First-principles data

Sc<sub>2</sub>InYN<sub>4</sub> (P4mm) by hybrid DFT (HSE06) → crystallographic density D<sub>x</sub> 5.801 g/cm³, ⟨d<sub>NN</sub>⟩ 2.237 Å, cell length a 3.285 Å, cell length c 9.277 Å, mean bond length between the Y site and its 6 nearest neighbours 2.354 Å